Computed values

According to r²SCAN on HSE06 geometries, a zinc antisite on the indium site (Zn_{In}) in InGaZnO4 in P2/m (Ga and Zn ordered in rows, charge +1, spin 1, on the In site with 6 O at a mean 2.19 Å, about Cs symmetry, nucleus: In with 6 O at 2.15 to 2.24 Å, 2.24 Å from the atom with the most spin, mean of 2 alike) has a quadrupole coupling eQVzz/h of ¹¹⁵In of 141 MHz and a net spin on the atom (in its Voronoi cell) of -0.003 electrons.

At the HSE06 level, the zinc–vacancy complex (Zn_{In}–Vac_{In}) in c-In2O3 (charge -1, spin 1/2, on the In site with 6 O at a mean 2.18 Å and the In site with 6 O at a mean 2.19 Å, about C1 symmetry, nucleus: In with 5 O at 2.09 to 2.20 Å, 3.36 Å from the atom with the most spin) shows a quadrupole coupling eQVzz/h of ¹¹⁵In of 315 MHz, a field-gradient asymmetry η of 0.27, a net spin on the atom (in its Voronoi cell) of 0.000 electrons, a net s spin on the atom (in its PAW sphere) of -0.001 electrons and a net d spin on the atom (in its PAW sphere) of 0.001 electrons.